Formula, Space group, Case, Theory, Remark, Anisotropic ¹⁹³Ir hyperfine constant b (A∥ = a + 2b) [MHz]
alpha-quartz SiO2, P3_221, "iridium interstitial, charge +2, spin 1/2, about C1 symmetry, nucleus: Ir with 5 O at 2.01 to 2.47 Å, part of the defect and with the most spin", PBEsol on HSE06 geometries, "transition-metal guests' couplings missed their lab check; the orbital term is left out, and may be large; the isotropic part lacks core polarization", 19.0
monoclinic HfO2, P21/c, "Ir on Hf's site, charge +2, spin 3/2, about C1 symmetry, nucleus: Ir with 6 O at 1.86 to 2.01 Å, part of the defect and with the most spin", PBEsol on HSE06 geometries, "transition-metal guests' couplings missed their lab check; the ground state is unsure; the orbital term is left out, and may be large; the isotropic part lacks core polarization", 1.40
rutile (TiO2), -, "iridium-for-titanium substitution, charge +3, spin 1, about D2h symmetry, nucleus: Ir with 6 O at 1.88 to 1.89 Å, part of the defect and with the most spin", r2SCAN on HSE06 geometries, "transition-metal guests' couplings missed their lab check; the ground state is unsure; the orbital term is left out, and may be large; the isotropic part lacks core polarization; in a test radical the isotropic part was over 25% off the all-electron value", 7.66
wurtzite GaN, P63mc, "Ir on Ga's site, charge -1, spin 3/2, about C3v symmetry, nucleus: Ir with 4 N at 2.11 to 2.14 Å, part of the defect and with the most spin", r2SCAN on HSE06 geometries, "transition-metal guests' couplings missed their lab check; the orbital term is left out, and may be large; the isotropic part lacks core polarization; in a test radical the isotropic part was over 25% off the all-electron value", 1.07